First-principles data

## CdAl4Sb4Se (space group No. 160)
PBEsol results
CBM effective mass: 0.10 m_0

## HfIr2Pt (space group No. 65)
HSE06 results
DOS near E_F (about ±0.4 eV): 0.316 states/eV per atom
ω_max(Γ) of the simulation cell: 201.5 1/cm

## BaSrBi2O2Te3 (space group No. 8)
HSE06 results
theoretical density: 6.541 g/cm^3
average nearest-neighbor distance: 2.532 Å
lattice parameter along the a axis: 14.77 Å
b-axis length: 4.338 Å
lattice parameter c: 9.894 Å
cell angle beta (conventional cell): 122.1 degrees

## zinc zirconate (space group No. 148)
PET-OMat-S (machine-learned potential) results
bulk modulus B_0: 148 GPa

## Y2Si (space group No. 166)
HSE06 results
remark: without LO-TO splitting
highest phonon wavenumber at q = 0 (without LO–TO splitting): 271 1/cm

## Ag2InGaGeO6 (space group No. 5)
MACE-MPA-0+D3(BJ) (machine-learned potential) results
Hill-averaged shear modulus G_H: 32.84 GPa
polycrystalline Young's modulus (Hill): 88.85 GPa
ω_max(Γ) of the simulation cell: 609.7 1/cm
mixing enthalpy with respect to C2/m Ag2In2GeO6 and C2/m Ag2Ga2GeO6: 12.10 meV per atom
Poisson's ratio ν_H in the Hill approximation: 0.353
polycrystalline P-wave velocity: 4.854 km s⁻¹

## LuSc3N4 (space group No. 187)
MS2 results
directionally averaged hole effective mass (harmonic mean): 0.358 m_0

## ordered Mg0.5Cd0.25Zn0.25O (space group No. 115), under biaxial strain of +1% in the (001) plane
MACE-MPA-0 (machine-learned potential) results
strain energy E_s: 0.722 meV per atom
⟨σ_∥⟩ (tension positive): 0.865 GPa